First-principles data

| formula | symmetry | method | result |
|---|---|---|---|
| monoclinic lanthanum molybdenum nitride (LaMoN₃) | C2/c | r2SCAN | avg. Bader charge (La) 2.04 e; avg. Bader charge (Mo) 2.21 e; avg. Bader charge (N) -1.42 e |
| monoclinic vanadium platinum nitride (V₃PtN) | C2/m | r2SCAN | avg. Bader charge (V) 1.00 e; avg. Bader charge (Pt) -1.26 e; avg. Bader charge (N) -1.73 e |
| orthorhombic DySI | Pmmn | r2SCAN+rVV10 | avg. Bader charge (Dy) 1.95 e; avg. Bader charge (S) -1.31 e; avg. Bader charge (I) -0.64 e |
| CaAg2Ge2 | I4/mmm | r2SCAN | avg. Bader charge (Ca) 1.44 e; avg. Bader charge (Ag) -0.24 e; avg. Bader charge (Ge) -0.48 e |
| hexagonal scandium gallium antimonide (Sc₆GaSb₂) | P6̄2m | r2SCAN | avg. Bader charge (Sc) 1.25 e; avg. Bader charge (Ga) -2.90 e; avg. Bader charge (Sb) -2.30 e |
| tetragonal niobium nickel germanide (NbNiGe) | I4/mmm | r2SCAN | avg. Bader charge (Nb) 1.05 e; avg. Bader charge (Ni) -0.27 e; avg. Bader charge (Ge) -0.78 e |
| tetragonal cesium thallium bromide (Cs₄TlBr₅) | I4 | r2SCAN+rVV10 | avg. Bader charge (Cs) 0.83 e; avg. Bader charge (Tl) 0.67 e; avg. Bader charge (Br) -0.80 e |
| monoclinic intermetallic Sr₃Pt₄In₇ | C2/m | r2SCAN | avg. Bader charge (Sr) 1.39 e; avg. Bader charge (Pt) -1.43 e; avg. Bader charge (In) 0.22 e |
| trigonal potassium silver iron iodide (KAgFe₂I₈) | P3̄ | r2SCAN+U+rVV10 | avg. Bader charge (K) 0.90 e; avg. Bader charge (Ag) 0.42 e; avg. Bader charge (Fe) 1.12 e; avg. Bader charge (I) -0.44 e |
| tetragonal intermetallic La₂Pd₃Zn₄In | P4̄m2 | r2SCAN | avg. Bader charge (La) 1.56 e; avg. Bader charge (Pd) -0.99 e; avg. Bader charge (Zn) -0.04 e; avg. Bader charge (In) 0.01 e |
| orthorhombic zinc phosphide (ZnP) | Pbca | r2SCAN | avg. Bader charge (Zn) 0.64 e; avg. Bader charge (P) -0.64 e |
| rhombohedral SnGeSe₂ | R3m | r2SCAN+rVV10 | avg. Bader charge (Sn) 0.81 e; avg. Bader charge (Ge) 0.69 e; avg. Bader charge (Se) -0.75 e |
| MgTiPdPt | F-43m | r2SCAN | avg. Bader charge (Mg) 1.60 e; avg. Bader charge (Ti) 1.57 e; avg. Bader charge (Pd) -1.19 e; avg. Bader charge (Pt) -1.98 e |
| tetragonal Sc₅Ge₂Bi | I4/mcm | r2SCAN | avg. Bader charge (Sc) 1.32 e; avg. Bader charge (Ge) -2.11 e; avg. Bader charge (Bi) -2.08 e |
| tetragonal intermetallic U₂Ni₂In | P4/mbm | r2SCAN | avg. Bader charge (U) 1.22 e; avg. Bader charge (Ni) -1.00 e; avg. Bader charge (In) -0.44 e |
| monoclinic CaC₈O₄F₄·4H₂O | P2₁/m | r2SCAN+rVV10 | avg. Bader charge (Ca) 1.68 e; avg. Bader charge (H) 0.63 e; avg. Bader charge (C) 0.76 e; avg. Bader charge (O) -1.27 e; avg. Bader charge (F) -0.67 e |